First-principles data

Ta3Pd (space group Cmmm), under an applied pressure of 8 GPa / MGGAC / density of states within about 0.2 eV of the Fermi level 0.913 states/eV per atom / mean Fermi velocity 4.135 10⁵ m/s